[r²SCAN+rVV10] bare TiN(100), MoO2Cl2 adsorbed on a full inhibitor layer of 2,2,6,6-tetramethyl-3,5-heptanedione (enol) (bound by Hthd → C11H19O2* + ½ H2; 1.7 per nm²), 1.78 nm² cell (remark: not checked against measurements; it binds more strongly between the inhibitors; its electronic state is in doubt; the adsorbed precursor is ionized, so this holds only at about one per cell): energy change on adsorption of the intact molecule (negative if bound) = -1.53 eV
[r²SCAN+rVV10] Ru (0001), bare, tricarbonyl(trimethylenemethane)ruthenium adsorbed on a full inhibitor layer of imidazole (bound by imidazole → C3H3N2* + ½ H2; 4.4 per nm²), less one molecule per cell,, A = 1.57 nm² per cell (remark: not checked against measurements): energy change on adsorption of the intact molecule (negative if bound) = -0.82 eV
[HSE06-D3(BJ)//r²SCAN+rVV10] amorphous SiO₂ surface with an OH density of 4.1 nm⁻², bis(ethylcyclopentadienyl)ruthenium adsorbed on a full inhibitor layer of (tert-butyl)(dimethylamino)dimethylsilane (bound by SiMe2(tBu)(NMe2) + H* → SiC6H15* + C2H7N; 2.1 per nm²), A = 1.45 nm² per cell (remark: not checked against measurements; one patch of a glass that a learned potential made; the slab has a lower form): energy change on adsorption of the intact molecule (negative if bound) = -0.89 eV
[HSE06-D3(BJ)//r²SCAN+rVV10] bare a-HfO₂, tetrakis(dimethylamido)hafnium adsorbed on a full inhibitor layer of aniline (bound by aniline → C6H6N* + H*; 1.7 per nm²), A = 1.19 nm² per cell (remark: not checked against measurements; one patch of a glass that a learned potential made): energy change on adsorption of the intact molecule (negative if bound) = -1.88 eV
[rev-vdW-DF2//r²SCAN+rVV10] bare W(110), tetrakis(dimethylamido)hafnium adsorbed on a full inhibitor layer of benzenethiol (bound by PhSH → C6H5S* + ½ H2; 2.0 per nm²), 1.48 nm² cell (remark: not checked against measurements): energy change on adsorption of the intact molecule (negative if bound) = -0.73 eV